Computed values

Task: estimate the M11-L result for orthorhombic Ni3Pt3Ti2 in Pmmm, no. 47 (uniaxial strain ∥ [010]: +1%).
Answer: calculated band gap Eg 0.00 eV